Simulation summary

Q: What does TASK give for V_O near the a-HfO₂/a-In₂O₃ interface (mixed Hf/In coordination (1 Hf, 3 In), 1.3 Å inside a-In₂O₃ from interface 1) (remark: one site in one model; shallow levels aren't counted; a nearby site is lower; a lower state of another sort isn't counted; a lower structure may be missing)?
A: The most stable charge state over the full EF range of the a-In₂O₃ bandgap is 2 e.